Simulation summary

## lead sulfide (PbS) (Pnma)
r2SCAN+rVV10 results
rms displacement along one axis at 0 K (Pb): 0.040 Å
rms displacement along one axis at 0 K (S): 0.058 Å

## BaDyCuTe3 (Cmcm)
r2SCAN+rVV10 results
rms displacement along one axis at 0 K (Ba): 0.043 Å
rms displacement along one axis at 0 K (Dy): 0.037 Å
rms displacement along one axis at 0 K (Cu): 0.056 Å
rms displacement along one axis at 0 K (Te): 0.039 Å

## silver tetrafluoroborate (AgBF4) (Pnma)
r2SCAN results
rms displacement along one axis at 0 K (Ag): 0.052 Å
rms displacement along one axis at 0 K (B): 0.060 Å
rms displacement along one axis at 0 K (F): 0.076 Å

## Zn2(SeO3)F2 (Pnma)
r2SCAN results
rms displacement along one axis at 0 K (Zn): 0.042 Å
rms displacement along one axis at 0 K (Se): 0.037 Å
rms displacement along one axis at 0 K (O): 0.059 Å
rms displacement along one axis at 0 K (F): 0.062 Å

## potassium octafluorotantalate (K3TaF8) (P6_3mc)
r2SCAN results
rms displacement along one axis at 0 K (K): 0.062 Å
rms displacement along one axis at 0 K (Ta): 0.035 Å
rms displacement along one axis at 0 K (F): 0.071 Å

## Y3Al2 (P4_2/mnm)
r2SCAN results
rms displacement along one axis at 0 K (Y): 0.043 Å
rms displacement along one axis at 0 K (Al): 0.057 Å

## Zn(H2PO4)2·2H2O (P21/c)
r2SCAN+rVV10 results
rms displacement along one axis at 0 K (Zn): 0.046 Å
rms displacement along one axis at 0 K (H): 0.130 Å
rms displacement along one axis at 0 K (P): 0.045 Å
rms displacement along one axis at 0 K (O): 0.066 Å

## silicon ditelluride (SiTe2) (P2_1/c)
r2SCAN+rVV10 results
rms displacement along one axis at 0 K (Si): 0.053 Å
rms displacement along one axis at 0 K (Te): 0.046 Å

## full-Heusler Fe2TiSi
r2SCAN results
rms displacement along one axis at 0 K (Fe): 0.034 Å
rms displacement along one axis at 0 K (Ti): 0.036 Å
rms displacement along one axis at 0 K (Si): 0.043 Å

## melanothallite (Cu2OCl2)
r2SCAN results
rms displacement along one axis at 0 K (Cu): 0.046 Å
rms displacement along one axis at 0 K (O): 0.056 Å
rms displacement along one axis at 0 K (Cl): 0.061 Å

## Ba2FeO4 (P21/c)
r2SCAN+U results
rms displacement along one axis at 0 K (Ba): 0.039 Å
rms displacement along one axis at 0 K (Fe): 0.040 Å
rms displacement along one axis at 0 K (O): 0.068 Å

## Sc2CrIr5B2 (P4/mbm)
r2SCAN results
rms displacement along one axis at 0 K (Sc): 0.042 Å
rms displacement along one axis at 0 K (Cr): 0.038 Å
rms displacement along one axis at 0 K (Ir): 0.027 Å
rms displacement along one axis at 0 K (B): 0.058 Å